Calculated properties

interstitial O near the interface of SiO2 on the polar faces of GaN, 0.1 Å into the GaN from interface 1, the Ga face, (0001), of GaN against SiO2, bonded to 2 Si at charge 0, bonded to 2 Ga at charge -2 by HSE06 (remark: one site in one model; shallow levels aren't counted; the defect moves or rebonds away from this site) => stable charge with the Fermi level at the VBM of GaN 0.00 e, stable charge with the Fermi level at the CBM of GaN -2 e
N dangling bond (backed by two Si) with Se in place of the N near the interface of Si₃N₄ on the polar faces of GaN, depth 2.5 Å in a-Si₃N₄ from interface 2 with the N face (000-1) of GaN by r²SCAN (remark: one site in one model; shallow levels aren't counted) => stable charge with the Fermi level at the VBM of GaN 2 e, stable charge with the Fermi level at the CBM of GaN 0.00 e